DFT results

When monoclinic tetrathiafulvalene (C₆H₄S₄) ((001) biaxial strain, ε = +1.5%) is calculated with r²SCAN+D4, the hole mass (harmonic mean over directions) is 2.361 m_e, the energy relative to the unstrained cell is 0.399 meV/atom and the mean in-plane stress, positive in tension is 0.288 GPa.
When ordered Hg₀.₂₅Zn₀.₇₅S₀.₂₅Se₀.₇₅ (Cm) ((001) biaxial strain, ε = +2.4%) is calculated with HSE06, the calculated band gap is 1.57 eV.
When B-type Sc₂O₃ (C2/m) is calculated with HSE06, the calculated band gap is 5.21 eV. When Sc2O3 (cubic, Ia-3) is measured, the band gap is 6.0 eV.
We ran MACE-MPA-0 (machine-learned potential) on In₃Al₃P₅Sb (P3m1) (remark: without LO-TO splitting) and found that its highest zone-center phonon is 420 cm⁻¹.